DFT results

| Compound | Space group | Method | Result |
|---|---|---|---|
| K2LiPaS4 | P2/m | r2SCAN+rVV10 | VB1–VB2 splitting 0.13 eV |
| K2CoO3 | Cmcm | r2SCAN+U | energy above the convex hull 33 meV atom⁻¹; density ρ 3.43 g/cc |